DFT-r2SCAN gives Ta3Si5Ge [C2] a density of 9.506 g/cm³, a mean distance to the nearest neighbour of 2.565 Å, a lattice constant a of 4.807 Å, a lattice constant b of 8.341 Å, a lattice constant c of 6.587 Å and a β of the conventional cell of 90.10 °.
DFT-r2SCAN gives Cu2Pd4AuSn [Amm2] a density of 11.97 g/cm³, a mean distance to the nearest neighbour of 2.685 Å, a lattice constant a of 4.512 Å, a lattice constant b of 5.749 Å, a lattice constant c of 9.289 Å and a mean distance from Cu to its 12 nearest neighbours of 2.773 Å.
r2SCAN+D3(BJ) gives BaSrAs4F16 [C2/m] a density of 4.124 g/cm³, a mean distance to the nearest neighbour of 1.915 Å, a lattice constant a of 15.81 Å, a lattice constant b of 5.307 Å, a lattice constant c of 10.62 Å and a β of the conventional cell of 131.5 °.
DFT-HSE06 predicts that Ba2Sr2N2FBr [P2/m] has a density of 4.975 g/cm³, a mean distance to the nearest neighbour of 2.773 Å, a lattice constant a of 6.868 Å, a lattice constant b of 3.960 Å, a lattice constant c of 14.34 Å and a β of the conventional cell of 99.28 °.
DFT-r2SCAN gives Ta3Mn3Co3AlGa2 [Imm2] a density of 11.36 g/cm³, a mean distance to the nearest neighbour of 2.546 Å, a lattice constant a of 4.168 Å, a lattice constant b of 12.51 Å, a lattice constant c of 5.896 Å and a mean distance from Ga to its 8 nearest neighbours of 2.557 Å.
DFT-r2SCAN predicts that calcium tantalum niobium oxide (CaTaNb2O8) [Cm] has a density of 5.141 g/cm³, a mean distance to the nearest neighbour of 1.942 Å, a lattice constant a of 13.18 Å, a lattice constant b of 3.904 Å, a lattice constant c of 6.963 Å and a β of the conventional cell of 105.4 °.
DFT-PBEsol gives RbNaCuSb [P21/m] a density of 4.266 g/cm³, a mean distance to the nearest neighbour of 2.888 Å, a lattice constant a of 5.677 Å, a lattice constant b of 5.506 Å, a lattice constant c of 7.841 Å and a β of the conventional cell of 111.1 °.
DFT-r2SCAN gives Ta3Nb3W4Mo4 [Cmmm] a density of 13.86 g/cm³, a mean distance to the nearest neighbour of 2.727 Å, a lattice constant a of 4.589 Å, a lattice constant b of 31.64 Å, a lattice constant c of 3.202 Å and a mean distance from Ta to its 8 nearest neighbours of 2.810 Å.
DFT-r2SCAN predicts that intermetallic Mg2Ag3PdAl4 [P1] has a density of 5.723 g/cm³, a mean distance to the nearest neighbour of 2.652 Å, a lattice constant a of 5.290 Å, a lattice constant b of 5.307 Å, a lattice constant c of 6.947 Å and a mean distance from Ag to its 11 nearest neighbours of 2.865 Å.
DFT-PBEsol gives intermetallic Ni10Au2InCo3 [Pmmm] a density of 11.13 g/cm³, a mean distance to the nearest neighbour of 2.493 Å, a lattice constant a of 5.136 Å, a lattice constant b of 5.221 Å, a lattice constant c of 7.078 Å and a mean distance from In to its 12 nearest neighbours of 2.622 Å.
DFT-r2SCAN gives barium lanthanum ruthenium antimonide (Ba2LaRu6Sb6) [Fmmm] a density of 8.298 g/cm³, a mean distance to the nearest neighbour of 2.775 Å, a lattice constant a of 6.342 Å, a lattice constant b of 11.60 Å, a lattice constant c of 19.05 Å and a mean distance from Ba to its 16 nearest neighbours of 3.625 Å.
DFT-r2SCAN gives Sr2Pd2SiGe5 [Amm2] a density of 6.390 g/cm³, a mean distance to the nearest neighbour of 2.648 Å, a lattice constant a of 6.303 Å, a lattice constant b of 6.301 Å, a lattice constant c of 10.20 Å and a mean distance from Si to its 4 nearest neighbours of 2.573 Å.
DFT-r2SCAN predicts that CsRbKCdF5 [Imm2] has a density of 4.234 g/cm³, a mean distance to the nearest neighbour of 2.435 Å, a lattice constant a of 4.392 Å, a lattice constant b of 6.475 Å, a lattice constant c of 12.82 Å and a mean distance from K to its 7 nearest neighbours of 2.773 Å.
DFT-PBEsol predicts that Sm6O6TeS2 [P-31m] has a density of 7.354 g/cm³, a mean distance to the nearest neighbour of 2.410 Å, a lattice constant a of 6.723 Å, a lattice constant c of 6.864 Å, a mean distance from S to its 6 nearest neighbours of 2.976 Å and a mean distance from Te to its 6 nearest neighbours of 3.043 Å.
DFT-HSE06 predicts that BaAgCuSeS [C2/m] has a density of 5.925 g/cm³, a mean distance to the nearest neighbour of 2.528 Å, a lattice constant a of 13.96 Å, a lattice constant b of 6.042 Å, a lattice constant c of 5.580 Å and a β of the conventional cell of 90.39 °.
DFT-r2SCAN gives Sn4Si3Ge [P3m1] a density of 4.773 g/cm³, a mean distance to the nearest neighbour of 2.492 Å, a lattice constant a of 4.265 Å, a lattice constant c of 13.95 Å, a mean distance from Ge to its 4 nearest neighbours of 2.570 Å and a mean distance from Si to its 4 nearest neighbours of 2.548 Å.
DFT-r2SCAN predicts that Al3In2GaN2As4 [Cm] has a density of 4.921 g/cm³, a mean distance to the nearest neighbour of 2.211 Å, a lattice constant a of 20.00 Å, a lattice constant b of 3.780 Å, a lattice constant c of 6.691 Å and a β of the conventional cell of 109.2 °.
DFT-PBEsol predicts that intermetallic TaAg8 [I4/mmm] has a density of 11.50 g/cm³, a mean distance to the nearest neighbour of 2.831 Å, a lattice constant a of 8.800 Å, a lattice constant c of 3.893 Å and a mean distance from Ag to its 12 nearest neighbours of 2.876 Å.
DFT-r2SCAN gives intermetallic Nb6CoRh [Pm-3] a density of 8.990 g/cm³, a mean distance to the nearest neighbour of 2.614 Å, a lattice constant a of 5.103 Å, a mean distance from Rh to its 12 nearest neighbours of 2.856 Å and a mean distance from Co to its 12 nearest neighbours of 2.849 Å.
DFT-PBEsol gives intermetallic IrFe4Ru4 [I4/mmm] a density of 12.39 g/cm³, a mean distance to the nearest neighbour of 2.573 Å, a lattice constant a of 7.781 Å, a lattice constant c of 3.631 Å, a mean distance from Ru to its 12 nearest neighbours of 2.588 Å and a mean distance from Fe to its 12 nearest neighbours of 2.582 Å.
r2SCAN+D3(BJ) gives Li2IrI5Br [Cm] a density of 5.623 g/cm³, a mean distance to the nearest neighbour of 2.635 Å, a lattice constant a of 7.072 Å, a lattice constant b of 11.95 Å, a lattice constant c of 6.444 Å and a β of the conventional cell of 93.07 °.
DFT-r2SCAN gives intermetallic YLuAu6 [Pmm2] a density of 15.44 g/cm³, a mean distance to the nearest neighbour of 2.937 Å, a lattice constant a of 4.982 Å, a lattice constant b of 6.139 Å, a lattice constant c of 5.085 Å and a mean distance from Y to its 12 nearest neighbours of 3.034 Å.
DFT-r2SCAN predicts that strontium molybdenum tungsten sulfide (SrMoW5S8) [P1] has a density of 7.764 g/cm³.
DFT-r2SCAN predicts that intermetallic PdRh2PtAg2 [C2/m] has a density of 13.11 g/cm³, a mean distance to the nearest neighbour of 2.696 Å, a lattice constant a of 9.560 Å, a lattice constant b of 5.530 Å, a lattice constant c of 8.411 Å and a β of the conventional cell of 124.5 °.